formula	symmetry	theory	remark	result
BeYbH4	C2/c	r2SCAN meta-GGA	-	lightness (L*) 49; a* -5; CIELAB yellow-blue coordinate b* 8; CIELAB chroma C* 9
Au4MgCa	P6/mmm	r2SCAN meta-GGA	-	formation enthalpy -0.55 eV/atom
BiAcRa2O6	R-3	r2SCAN shifted to the HSE06 gap	-	RI at 589 nm (polarization ⊥ c) 2.11; refractive index n_c at 589 nm 2.08
Al3La9N2	P-3m1	r2SCAN meta-GGA	-	cell volume per atom 28.0 Å3/atom
GaRb3F6	P-1	r2SCAN meta-GGA	-	DOS effective mass m_d* of the conduction band 0.50 mₑ; effective conduction band density of states (300 K) 8.9e+18 per cm³; energy separation to the next conduction band 2.69 eV; hole effective mass 17 mₑ; m_h* (DOS) 12 mₑ; hole effective density of states (Nv) at 300 K 9.9e+20 per cm³
LaSb2P	Pm	r2SCAN+rVV10	-	shortest Sb–P bond length 2.50 angstrom; distance between nearest antimony atoms 2.90 angstrom; shortest La–P bond length 3.08 angstrom
Zn3Au12Ag	P4/mmm	r2SCAN meta-GGA	-	ħω_p 7.19 eV; root-mean-square Fermi velocity 10.6 ×10⁵ m/s; ρλ 10.4 ×10⁻¹⁶ Ω m²; smallest intraband plasma frequency 6.97 eV; maximum plasma frequency 7.30 eV; resistivity × MFP along the best axis 10.1 ×10⁻¹⁶ Ω m²
HoLiSe2	R-3m	HSE06 hybrid DFT	4f levels left out	calculated smallest valence-to-conduction band separation at the same k-point 3.67 eV
Fe2SrAsN	Cmcm	r2SCAN meta-GGA	-	V_zz at the As nucleus -6.02 ×10²¹ V/m²; As-site field-gradient asymmetry parameter 0.72; magnitude of C_Q(As) 45.3 MHz; highest-frequency As NQR line 24.5 MHz; V_zz at the N nucleus -0.95 ×10²¹ V/m²; N-site field-gradient asymmetry parameter 0.06
In6Sr	P4/nbm	r2SCAN meta-GGA	-	interband ε_2 at 0.5 eV 81; interband ε_2 at 0.75 eV 46; interband ε_2 at 1 eV 38; interband ε_2 at 1.25 eV 43; interband ε_2 at 1.5 eV 39; interband ε_2 at 2 eV 33
Y3Ag3Bi4	I-43d	r2SCAN+rVV10	-	mean Bader basin volume V_Bader of Y 17.5 Å³; mean Bader basin volume V_Bader of Ag 23.1 Å³; mean Bader basin volume V_Bader of Bi 33.6 Å³
Sn4SbAs5	I4/mmm	r2SCAN meta-GGA	-	B_0 72 GPa
RuGaSr2O6	C2/m	r2SCAN meta-GGA	-	magnitude of C_Q(Ga) 2.47 MHz; highest-frequency Ga NQR line 1.29 MHz; V_zz at the Ru nucleus 0.27 ×10²¹ V/m²; Ru-site field-gradient asymmetry parameter 0.56; magnitude of C_Q(Ru) 3.06 MHz; highest-frequency Ru NQR line 0.869 MHz
ZnCuTi	P4/nmm	r2SCAN meta-GGA	-	density of states at the Fermi level 0.29 per eV per atom
MnLiCsTe2	I-4m2	HSE06 hybrid DFT	-	calculated VBM–CBM gap 2.77 eV
LaBS3	P2_1/m	r2SCAN meta-GGA	-	shortest B–S bond length 1.80 angstrom; shortest La–S bond length 2.95 angstrom